Computed values

When an O atom (bonded to 1 In, 1 Ga and 1 Zn; 2.98 Å from the defect) at an O vacancy (charge +2; the missing O was bonded to 3 Ga and 1 Zn; nearest metals Ga at 2.1 Å, Zn at 2.3 Å, Ga at 2.4 Å, Ga at 2.4 Å and Ga at 3.1 Å) in amorphous InGaZnO4 of low density (5.53 g/cm³) is calculated with r2SCAN (remark: not checked against measurements; a learned potential made the glass; without the cell's charged background, about 0.2 eV higher per unit of positive charge; with the core hole its sign may differ), the initial-state O 1s core-level shift (CLS) from the mean O binding energy in the defect-free film is 0.02 eV and the initial-state contribution to the O 1s binding energy shift, referenced to the same atom with no defect present is 0.24 eV. We ran r2SCAN on an O atom (bonded to 3 In and 1 Zn; to 2 In and 1 Zn without the defect; 3.29 Å from the defect) at an O vacancy holding one H (charge +1; as H on metal; the missing O was bonded to 3 In and 1 Zn; nearest metals In at 2.1 Å, In at 2.2 Å, Zn at 2.4 Å, In at 2.8 Å and In at 3.4 Å) in amorphous InGaZnO_x (In/Ga/Zn molar ratio 10/1/1) (remark: not checked against measurements; a learned potential made the glass; without the cell's charged background, about 0.2 eV higher per unit of positive charge; with the core hole its sign may differ) and found that its initial-state O 1s core-level shift (CLS) from the mean O binding energy in the defect-free film is -0.36 eV and its initial-state contribution to the O 1s binding energy shift, referenced to the same atom with no defect present is 0.17 eV.